First-principles data

Compound; System; Method; Remark; Result
a free-standing (111) film of 5 cation layers cut from cubic P-43m ZrO2; at +1.5% biaxial strain, bare, held to its symmetry; r²SCAN+rVV10; "not checked against measurements; keeps its phase only while its symmetry is held"; "average Bader charge per cation in cation layer 1 from the higher-E_vac surface 2.67 e; average Bader charge per cation in cation layer 2 from the higher-E_vac surface 2.70 e; average Bader charge per cation in cation layer 3 from the higher-E_vac surface 2.70 e; average Bader charge per cation in cation layer 4 from the higher-E_vac surface 2.70 e; average Bader charge per cation in cation layer 5 from the higher-E_vac surface 2.67 e"
polar o-phase (Pca21) HfO2 (010) film with 8 layers of metal ions and vacuum on both sides; polar axis [001], F-substituted surfaces, 2 O per 26 Å² on each face exchanged for 2 F apiece; r²SCAN+rVV10; not checked against measurements; "layer-averaged cation Bader charge (cation layer 1 from the surface, mean of top and bottom) 2.75 e; layer-averaged cation Bader charge (cation layer 2 from the surface, mean of top and bottom) 2.67 e; layer-averaged cation Bader charge (cation layer 3 from the surface, mean of top and bottom) 2.66 e; layer-averaged cation Bader charge (cation layer 4 from the surface, mean of top and bottom) 2.66 e"
polar o-phase (Pca21) Hf0.5Zr0.5O2 (001) film with 8 layers of metal ions and vacuum on both sides; P_s along c, interleaved Hf and Zr atomic layers, H⁺(ads) on the negative surface and OH⁻(ads) on the positive, 1 each per 26 Å² cell; r²SCAN+rVV10; not checked against measurements; "average Bader charge per cation in cation layer 1 from the P+ surface 2.63 e; average Bader charge per cation in cation layer 2 from the P+ surface 2.67 e; average Bader charge per cation in cation layer 3 from the P+ surface 2.67 e; average Bader charge per cation in cation layer 4 from the P+ surface 2.67 e; average Bader charge per cation in cation layer 5 from the P+ surface 2.67 e; average Bader charge per cation in cation layer 6 from the P+ surface 2.67 e"